First-principles data

Within r2SCAN+rVV10, the reaction O-H* + B(NMe2)3 → O-B(NMe2)2* + HNMe2 (first ligand exchange) on hydroxylated α-Al2O3(0001) (15.3 bridging OH nm⁻²) (1.37 nm² cell) is found to have a computed thin-slab E_g including surface states prior to reaction of 4.97 eV, a computed E_LUMO − E_HOMO of the thin slab in the TS configuration (surface states counted) of 3.85 eV and a computed thin-slab E_g including surface states after reaction and desorption of any gaseous byproduct of 4.36 eV.
A Si atom (bonded to 3 H and Si; 2.1 Å above the adsorbate-free surface's top heavy atom) of intact adsorbed Si2H6 on bare β-Si3N4(0001) (coverage 0.67 per nm²) was studied in HSE06 ΔSCF on r2SCAN+rVV10 geometries (remark: its lab check passed, but had no case like this; the surface is metastable, as it has a lower form; at best metastable, as a reacted form is lower), where its Si 2p3/2 BE (vs. E_vac of the adsorbate-free surface, one-point calibration to experiment) equals 106.82 eV and its E_B(Si 2p3/2) − E_B(substrate Si 2p3/2) equals 0.01 eV.